First-principles data

gallium monoarsenide, H-Ga pair (H_i–Ga_As), charge 0, spin 1/2, about Cs symmetry, nucleus: Ga with 4 As at 2.45 to 2.46 Å, 6.08 Å from the atom with the most spin | PBEsol on HSE06 geometries | local spin population from Voronoi analysis: 0.021 electrons
the reaction SiI2CH3* → SiICH3* + I* on Si-terminated ZrSi2(021) (axes c < a < b) | RPBE//rev-vdW-DF2 (remark: not checked against measurements) | ΔE_r (each adsorbed species calculated separately): -0.90 eV
solid FeNi2(acac)3(hfac)4, molecular crystal, space group P21, 2 formula units per primitive cell, an ordered model of a disordered crystal | rev-vdW-DF2 | mass density: 1.837 g/cm^3 | lattice parameter along the unique axis: 20.657 Å
amorphous In-Ga oxide (In:Ga = 1:1), O atom (bonded to 2 In and 2 Ga; 2.54 Å from the defect) at an O vacancy with one H 4.3 Å away (charge -1; as H on metal; the missing O was bonded to 1 In and 2 Ga; the metals nearest to the vacant site are Ga at 1.6 Å, Ga at 1.7 Å, In at 1.8 Å, Ga at 2.7 Å and Ga at 4.2 Å) | DFT-r2SCAN (remark: not checked against measurements; a learned potential made the glass; metals trap two of the electrons, and in HSE06 such forms are almost never as stable as charge +1; without the cell's charged background, about 0.2 eV higher per unit of positive charge; with the core hole its sign may differ) | initial-state ΔBE(O 1s) vs. the O mean in the defect-free film: 0.43 eV | initial-state O 1s core-level binding energy shift relative to the same atom in the defect-free structure: 0.26 eV